{"compound": "Hf_i in amorphous Ta4N", "system": "starting positions at the largest voids, after relaxation, mean over sites", "method": "RPBE on r2SCAN geometries", "remark": "not checked against measurements; a learned potential made the glass", "solution energy (against bulk Hf) [eV]": 0.14}
{"compound": "(Ba, Nb):ZrO2, antipolar orthorhombic Pbca, Ba/(all cations) = 6.25%, Nb/(all cations) = 12.5%", "system": "fully relaxed, single Zr26Nb4Ba2O64 SQS", "method": "HSE06 on r2SCAN+rVV10 geometries", "remark": "not checked against measurements", "computed band gap (counting any defect levels) [eV]": 3.9}